Simulation summary

| compound | symmetry | system | functional | remark | result |
|---|---|---|---|---|---|
| BaYCuTe3 | Cmcm, no. 63 | - | r2SCAN+SOC | The undoped crystal's own electrons and holes change the coefficient by 10 μV/K or more up to 10¹⁸ per cm³ at 600 K and up to 10¹⁹ at 900 K, and the second set's often at heavier doping and lower temperature too. Those values hang on the gap, and on giving electrons and holes the same relaxation time. r2SCAN usually makes a gap too narrow. HSE06 gives these bands a gap of 0.90 eV | 600 K thermoelectric power (TEP) without doping -4 μV K⁻¹ |
| K2TeO3 | P-3, no. 147 | Nb atom occupying a Te lattice site (Nb_Te) | r2SCAN with HSE06 band edges | - | classical activation energy for non-radiative capture of a hole by the defect with charge 0 0.10 eV |
| Zr2CoIr | Amm2, no. 38 | - | r2SCAN+SOC | - | magneto-crystalline anisotropy energy density K_MCA 1.56 MJ/m³; magnetic anisotropy ΔE 0.68 meV per magnetic atom |
| Ti6PtZn | Pm-3 | - | DFT-r2SCAN | With all its spins parallel, the crystal lies 5.3 meV per spin above this order in r2SCAN, which is far more than in the model. So its spins don't follow the model, and none of these values can be relied on | Weiss constant θ 131 K |
| Ba4CaCu2O6(CO3) | Amm2, no. 38 | neutral C vacancy (V_C), in the carbon-rich limit | DFT-r2SCAN | - | formation energy 6.26 eV |
| In3Ga | P4/mmm, no. 123 | - | DFT-r2SCAN | - | energy above the convex hull 72 meV atom⁻¹ |
| MgCoZn2 | I4/mmm, no. 139 | - | r2SCAN+SOC | - | magneto-crystalline anisotropy energy density K_MCA -0.080 MJ/m³; magnetic anisotropy ΔE -0.028 meV per magnetic atom |
| ScIrZn2 | Pmmn, no. 59 | - | DFT-r2SCAN | - | electric field gradient V_zz at Ir 13.5 ×10²¹ V/m²; quadrupole asymmetry parameter for iridium 0.21 |